La2GdMg3Ir2Pd in Amm2 by r2SCAN meta-GGA → local magnetic moment on Gd 7.10 Bohr magnetons, local magnetic moment on Ir -0.04 Bohr magnetons
SrNbSi2O7 in C2 by r2SCAN meta-GGA → local magnetic moment on Nb 0.47 Bohr magnetons
V2MoMn3 in P4/mmm by r2SCAN meta-GGA → local magnetic moment on V -1.94 Bohr magnetons, local magnetic moment on Mo -0.92 Bohr magnetons
Rb3MnSc3Te8 in R-3m by r2SCAN+rVV10 → local magnetic moment on Mn 3.95 Bohr magnetons
AlMo4S8 in F-43m by r2SCAN meta-GGA → local magnetic moment on Mo 0.17 Bohr magnetons
NiUCl6 in C2/m by r2SCAN+U+rVV10 → local magnetic moment on Ni 1.68 Bohr magnetons, local magnetic moment on U -1.85 Bohr magnetons
FePt3Zn in C2/c by r2SCAN meta-GGA → local magnetic moment on Fe 3.40 Bohr magnetons
Mg30NiAlO32 in P4/mmm by r2SCAN+U → local magnetic moment on Ni 0.94 Bohr magnetons